Calculated properties

According to DFT (r2SCAN), BZO (I4/mcm) has a mean Ba on-site force constant of 91 N/m, a mean Zr on-site force constant of 342 N/m and a mean O on-site force constant of 154 N/m.

According to DFT (r2SCAN), Ba2AuN2 (C2/c) has a mean Ba on-site force constant of 77 N/m, a mean Au on-site force constant of 28 N/m and a mean N on-site force constant of 271 N/m.

According to r2SCAN+rVV10, potassium hexachloroniobate(IV) (P4/mnc) has a mean K on-site force constant of 19 N/m, a mean Nb on-site force constant of 257 N/m and a mean Cl on-site force constant of 74 N/m.

According to r2SCAN+rVV10, TiSe5 (Cmcm) has a mean Ti on-site force constant of 202 N/m and a mean Se on-site force constant of 113 N/m.

According to DFT (r2SCAN), ZrMoP (P-62m) has a mean Zr on-site force constant of 190 N/m, a mean Mo on-site force constant of 258 N/m and a mean P on-site force constant of 203 N/m.

According to DFT (r2SCAN), Ba4Mg(CN2)4F2 (P2_1/c) has a mean Ba on-site force constant of 95 N/m, a mean Mg on-site force constant of 120 N/m, a mean C on-site force constant of 870 N/m, a mean N on-site force constant of 479 N/m and a mean F on-site force constant of 62 N/m.

According to r2SCAN+rVV10, Cu(AsF6)2 (P-1) has a mean Cu on-site force constant of 207 N/m, a mean As on-site force constant of 813 N/m and a mean F on-site force constant of 195 N/m.

At the DFT (r2SCAN) level, BaYAgS3 (Cmcm) shows a mean Ag on-site force constant of 75 N/m, a mean Ba on-site force constant of 59 N/m, a mean Y on-site force constant of 112 N/m and a mean S on-site force constant of 96 N/m.

According to DFT (r2SCAN), CaB2C6 (Fmm2) has a mean Ca on-site force constant of 90 N/m, a mean B on-site force constant of 562 N/m and a mean C on-site force constant of 596 N/m.

According to r2SCAN+U, Ca2HfWO6 (P2_1/c) has a mean Ca on-site force constant of 116 N/m, a mean Hf on-site force constant of 387 N/m, a mean W on-site force constant of 473 N/m and a mean O on-site force constant of 193 N/m.

At the r2SCAN+rVV10 level, Ag2MnSiSe4 (Pmn2_1) shows a mean Ag on-site force constant of 52 N/m, a mean Mn on-site force constant of 93 N/m, a mean Si on-site force constant of 231 N/m and a mean Se on-site force constant of 134 N/m.

According to DFT (r2SCAN), SrAg2SiSeS3 (P1) has a mean Ag on-site force constant of 51 N/m, a mean Sr on-site force constant of 43 N/m, a mean Si on-site force constant of 284 N/m, a mean Se on-site force constant of 126 N/m and a mean S on-site force constant of 133 N/m.

According to DFT (r2SCAN), GaAl3O6 (P-1) has a mean Ga on-site force constant of 405 N/m, a mean Al on-site force constant of 356 N/m and a mean O on-site force constant of 298 N/m.

At the DFT (r2SCAN) level, KCrSe2 (R-3m) shows a mean K on-site force constant of 39 N/m, a mean Cr on-site force constant of 147 N/m and a mean Se on-site force constant of 108 N/m.

At the r2SCAN+U level, Mg30ZnFeO32 (P4/mmm) shows a mean Mg on-site force constant of 191 N/m, a mean Zn on-site force constant of 153 N/m, a mean Fe on-site force constant of 203 N/m and a mean O on-site force constant of 197 N/m.

According to r2SCAN+U, BaCoNb2O8 (P-1) has a mean Ba on-site force constant of 69 N/m, a mean Co on-site force constant of 530 N/m, a mean Nb on-site force constant of 588 N/m and a mean O on-site force constant of 228 N/m.

According to DFT (r2SCAN), CuScF5 (C2/c) has a mean Cu on-site force constant of 250 N/m, a mean Sc on-site force constant of 287 N/m and a mean F on-site force constant of 126 N/m.

According to DFT (r2SCAN), dichromium triselenide (P-31c) has a mean Cr on-site force constant of 149 N/m and a mean Se on-site force constant of 123 N/m.

At the DFT (r2SCAN) level, α-magnesium orthogermanate shows a mean Mg on-site force constant of 164 N/m, a mean Ge on-site force constant of 616 N/m and a mean O on-site force constant of 253 N/m.

At the DFT (r2SCAN) level, Sc2MoO6 (P42/mnm) shows a mean Sc on-site force constant of 222 N/m, a mean Mo on-site force constant of 507 N/m and a mean O on-site force constant of 205 N/m.

At the r2SCAN+rVV10 level, HgBeTe2 (I-42d) shows a mean Hg on-site force constant of 68 N/m, a mean Be on-site force constant of 95 N/m and a mean Te on-site force constant of 124 N/m.

According to DFT (r2SCAN), Ti4NbC4 (I4/m) has a mean Ti on-site force constant of 271 N/m, a mean Nb on-site force constant of 235 N/m and a mean C on-site force constant of 245 N/m.

According to r2SCAN+U, zinc blende cobalt monoxide has a mean Co on-site force constant of 188 N/m and a mean O on-site force constant of 203 N/m.

At the DFT (r2SCAN) level, Pb3O4 (P42/mbc) shows a mean Pb on-site force constant of 205 N/m and a mean O on-site force constant of 141 N/m.